formula	symmetry	case	method	result
rhombohedral Be4HfN4	R3m	neutral nitrogen-site vacancy, N-rich conditions	r²SCAN	E_form 4.08 eV
trigonal CaIr2P2	P3221	-	HSE06	calculated direct band gap 0.72 eV; calculated E_gap with SO coupling 0.57 eV
monoclinic La4Ti26N39	C2/m	-	r²SCAN	magnetic moment 0.00 μ_B/atom
CsLi2TlSiO4	Ima2	-	r2SCAN+rVV10	V/N 14.5 Å³/atom
rhombohedral MnFe6Co	R-3m	-	r²SCAN	G 91 GPa; Young modulus 231 GPa
rhombohedral LiCa3YMg3SeS7	R3m	-	DD-r2SCANH with spin-orbit coupling	calculated electronic band gap 3.96 eV
trigonal RbY21Ni14Si14Cl14	P-3	-	r2SCAN+rVV10	V/N 23.4 Å³/atom
hexagonal Tl2Sc7N6	P63/mmc	-	r2SCAN+rVV10	bulk modulus B 152 GPa
Ca2Sn5Te8	P4/mmm	(100) surface	r2SCAN+rVV10	E_surf 0.34 J/m²
orthorhombic Mg2Sc2O5	Cmcm	-	HSE06	calculated electronic band gap 5.24 eV
tetragonal Ag8PbMg16ZnGa6S32	P-42m	(110) facet	r²SCAN	E_surf 0.59 J/m²
rhombohedral SmAlO3	R-3c	(10-14) facet	r²SCAN	E_surf 1.55 J/m²